Computed values

DFT (PBEsol) predicts that the (001) facet of TaNb₂O₆ (P4₂/mnm) (film thickness 17.5 Å) has a mean density of states in a window of roughly ±0.2 eV centred on EF of 0.351 states/eV per atom.
BEEF-vdW gives Ba₄TeI₄ (C2/m) a mean density of states in a window of roughly ±0.2 eV centred on EF of 0.464 states/eV per atom.